Simulation summary

TeAsCl in P3m1 by PBEsol+D3(BJ) => lowest optical phonon frequency at Γ (imaginary shown as negative) 116.0 1/cm
SrCa<sub>2</sub>Cr<sub>3</sub>Ni<sub>3</sub>P<sub>6</sub> in F222, at 3 GPa by r²SCAN => cell volume per atom 16 Å³/atom
VNb<sub>2</sub>Cr<sub>2</sub>N<sub>5</sub> in Imm2 by MACE-MPA-0 (machine-learned potential) (remark: without LO-TO splitting) => ω<sub>max</sub>(Γ) 507 1/cm
Ag2AuCu5 in Amm2 by v2-sregTM => 589 nm reflectivity 71.85 %, real refractive index (589 nm) 1.087, absorption index k at 589 nm 3.330, real refractive index (193 nm) 1.175, absorption index k at 193 nm 1.452
RhLiZnGa in Pm, +0.75% uniaxial strain along [001] by r²SCAN => electronic density of states near the Fermi level (within about 0.2 eV) 0.266 states/eV per atom, energy relative to the unstrained structure 0.332 meV per atom, uniaxial tensile stress (negative in compression) 1.045 GPa
Ni<sub>2</sub>CuTe<sub>6</sub> in C2/m by rVV10 => bulk modulus B<sub>0</sub> 54 GPa
Sn<sub>6</sub>Se<sub>5</sub>Te in P-3m1 by PET-OMAD-S (machine-learned potential) => lowest optical phonon frequency at Γ (imaginary shown as negative) 22.41 1/cm
Bi<sub>2</sub>Si<sub>3</sub>O<sub>9</sub> in P6<sub>3</sub>/m, +2.4% uniaxial strain along [1-100] by GGA-PBEsol => direction-averaged hole mass m<sub>h</sub> (harmonic mean) 2.071 m_e, energy relative to the unstrained structure 2.592 meV per atom, uniaxial tensile stress (negative in compression) 2.724 GPa
Cd6S2Se3Te in Pm by GGA-PBEsol => ΔH<sub>f</sub> -0.5 eV per atom
tungsten sulfoselenide in Imm2 by r²SCAN+D3(BJ) => energy relative to the C2/m ordering with 65% unlike pairs -0.064 meV per atom
BiAs<sub>2</sub>ScSe<sub>2</sub>Te<sub>4</sub> in Pm by rev-vdW-DF2 => average electron effective mass 0.18 m_e
AlYZn<sub>2</sub> in Fm-3m by r²SCAN => computed bandgap energy 0.0 eV
Ti4FeRh in P4/mmm by OFR2 => cell volume per atom 14 Å³/atom
Zn<sub>4</sub>ScAlO<sub>7</sub> in P6<sub>3</sub>/mmc by LDA => direction-averaged hole mass m<sub>h</sub> (harmonic mean) 1.234 m_e
Nb2AlC MAX phase in P63/mmc by optPBE-vdW => electronic density of states near the Fermi level (within about 0.2 eV) 0.412 states/eV per atom
SrCuSn<sub>2</sub>Ge in I4mm by r²SCAN+rVV10 => electronic density of states near the Fermi level (within about 0.2 eV) 0.218 states/eV per atom